DFT results

## BaYPt2P2 (space group P-3m1), neutral Y vacancy (VY), simulation box of 24 atoms
HISS+SOC results
near-Fermi-level density of states (DOS, window half-width ≈ 0.4 eV): 0.374 states/eV per atom